Simulation summary

formula  space group  system  functional  remark  result
Y<sub>3</sub>Fe<sub>4</sub>Ga<sub>4</sub>  I-43m, #217  -  r²SCAN  -  net spin moment 0.7 μB/atom
CaPtAuAl<sub>2</sub>  Fmm2, #42  -  PBEsol  -  average DOS within approximately ±0.4 eV of the Fermi level 0.476 states/eV per atom; G<sub>VRH</sub> 26.09 GPa; Hill Young's modulus E<sub>H</sub> 71.84 GPa; Poisson's ratio ν<sub>H</sub> in the Hill approximation 0.377; polycrystalline longitudinal elastic wave velocity v<sub>l</sub> 3.966 km/s; speed of sound (shear waves, polycrystal) 1.764 km/s
Ag<sub>2</sub>HgSI<sub>2</sub>  Cmc2<sub>1</sub>, #36  -  HSE06  -  calculated direct band gap 2.371 eV
Heusler ZrNi<sub>2</sub>Ga  Fm-3m, #225  (1 1 0)-oriented surface, 6.4 Å thick film  r²SCAN  -  mean nearest-neighbor separation 2.524 Å; distance between the top and bottom atomic planes of the slab 4.438 Å; minimum interatomic distance 2.473 Å
Ta<sub>4</sub>TiC<sub>5</sub>  R-3m, #166  phosphorus incorporated on the carbon sublattice (P<sub>C</sub>) (site 2 of 3), 1 of 20 replaced  HSE06  -  ΔE<sub>sub</sub> 2.1 eV
Ag<sub>4</sub>Cu<sub>3</sub>  R-3m, #166  -  LDA  -  average DOS within approximately ±0.4 eV of the Fermi level 0.272 states/eV per atom
Cd<sub>2</sub>HgSSe<sub>2</sub>  P3m1, #156  (11-20)-oriented surface, 4.3 Å thick film  vdW-DF-cx  doubtful: it includes the strain energy of another functional's geometry  surface energy σ 0.3 J/m^2
TaRu<sub>2</sub>RhAl<sub>2</sub>  P4mm, #99  neutral rhodium vacancy (V<sub>Rh</sub>) (site 1 of 2), 48-site supercell, all Δμ = 0 relative to the elemental phases  SCAN+rVV10  doubtful: it includes the strain energy of another functional's geometry  defect formation energy 3.0 eV
Y<sub>2</sub>Sc<sub>5</sub>N<sub>7</sub>  Immm, #71  zirconium incorporated on the yttrium sublattice (Zr<sub>Y</sub>), 1 of 4 replaced  PBEsol  -  average DOS within approximately ±0.4 eV of the Fermi level 0.082 states/eV per atom
Sb<sub>5</sub>Se<sub>5</sub>S<sub>2</sub>  C2/m, #12  (1 0 0)-oriented surface, 6.6 Å thick film  HSEsol  doubtful  average DOS within approximately ±0.2 eV of the Fermi level 0.225 states/eV per atom
Mg<sub>3</sub>Ge<sub>2</sub>  P4<sub>3</sub>2<sub>1</sub>2, #96  gallium incorporated on the germanium sublattice (Ga<sub>Ge</sub>), 1 of 16 replaced  r²SCAN  doubtful: it includes the strain energy of another functional's geometry  ΔE<sub>sub</sub> -0.1 eV
BaCoGa<sub>6</sub>  P4/mmm, #123  -  LDA  -  average DOS within approximately ±0.4 eV of the Fermi level 0.472 states/eV per atom
Au<sub>3</sub>Cu<sub>2</sub>  Immm, #71  (0 0 1)-oriented surface, 7.5 Å thick film  HSE06  -  calculated electronic band gap 0.0 eV
Pd<sub>13</sub>Tl<sub>9</sub>  P-3m1, #164  neutral palladium vacancy (V<sub>Pd</sub>) (site 4 of 4), calculated in a cell of 44 atoms  HSEsol  -  average DOS within approximately ±0.4 eV of the Fermi level 0.289 states/eV per atom
Mn2Ga2Sn  P-3m1  (0001) surface, 5.0 Å film  LDA  -  net spin moment 1.4 μB/atom
Sr<sub>4</sub>PSbICl  P2/m, #10  -  TM  doubtful  orientationally averaged effective hole mass (harmonic average) 0.552 m0
Mg<sub>5</sub>ZnGa<sub>2</sub>  P6<sub>3</sub>/mmc, #194  lithium incorporated on the magnesium sublattice (Li<sub>Mg</sub>) (4-fold site), 1 of 30 replaced  PBEsol  -  average DOS within approximately ±0.4 eV of the Fermi level 0.281 states/eV per atom
BaZnAl<sub>2</sub>  R-3m, #166  -  AM05  -  average DOS within approximately ±0.2 eV of the Fermi level 0.596 states/eV per atom; average electron speed at the Fermi level 4.936 10⁵ m/s
BaMnAl3  Pm-3m  -  LDA  -  average DOS within approximately ±0.4 eV of the Fermi level 0.454 states/eV per atom
CdHg<sub>6</sub>ZnS<sub>8</sub>  P-42m, #111  neutral sulfur vacancy (V<sub>S</sub>) (next to 3 Hg and 1 Zn), 32-site supercell, all Δμ = 0 relative to the elemental phases  r2SCAN+SOC  doubtful: it includes the strain energy of another functional's geometry  defect formation energy 1.8 eV
CuGa<sub>2</sub>AsSe<sub>2</sub>  Cmc2<sub>1</sub>, #36  -  PBEsol  -  B<sub>0</sub> 63 GPa
Sc<sub>4</sub>Rh<sub>3</sub>Cu  P4/mmm, #123  (1 1 0)-oriented surface, 9.0 Å thick film  r²SCAN  -  surface energy σ 1.6 J/m^2
Ir<sub>3</sub>Ni  -  slab cut parallel to the (100) plane, ~8 Å thick  r²SCAN  -  work function Φ 5.5 eV
Ca<sub>3</sub>Mg<sub>2</sub>Zn<sub>2</sub>  -  slab cut parallel to the (100) plane, ~11 Å thick, indexed on the ordered crystal's axes  r²SCAN  -  work function Φ 3.2 eV
Ti<sub>4</sub>NbAl<sub>11</sub>  P4mm, #99  tantalum incorporated on the niobium sublattice (Ta<sub>Nb</sub>), 1 of 4 replaced  HSE06  -  average DOS within approximately ±0.4 eV of the Fermi level 0.311 states/eV per atom
Ta<sub>3</sub>Al<sub>2</sub>C  P4<sub>1</sub>32, #213  gallium incorporated on the aluminum sublattice (Ga<sub>Al</sub>), 1 of 8 replaced  MS1  -  ΔE<sub>sub</sub> 0.0 eV
Nb<sub>2</sub>Pt<sub>3</sub>S<sub>8</sub>Se<sub>2</sub>  P-3m1, #164  -  r2SCAN+SOC  -  average DOS within approximately ±0.4 eV of the Fermi level 0.299 states/eV per atom
PbSnSeTe  P2/m, #10  neutral lead-on-tin antisite defect (Pb<sub>Sn</sub>), 32-site supercell, all Δμ = 0 relative to the elemental phases  PET-MAD-S 1.6 (machine-learned potential)  -  defect formation energy -0.6 eV
rock-salt TiC  -  magnesium incorporated on the titanium sublattice (Mg<sub>Ti</sub>), 1 of 27 replaced  HSE06  -  average DOS within approximately ±0.4 eV of the Fermi level 0.144 states/eV per atom
cubic Laves phase NbCo<sub>2</sub>  -  silver incorporated on the cobalt sublattice (Ag<sub>Co</sub>), 1 of 16 replaced  HSE06  -  average DOS within approximately ±0.4 eV of the Fermi level 0.826 states/eV per atom
ReSTe  P-1, #2  two-dimensional crystal, 2-layer-thick film  r2SCAN+D3(BJ)  -  cleaving energy 0.4 J/m^2
MnFeSi2  Fm-3m  Sb substituting for Si, 1 in 16  r²SCAN  -  average DOS within approximately ±0.4 eV of the Fermi level 0.709 states/eV per atom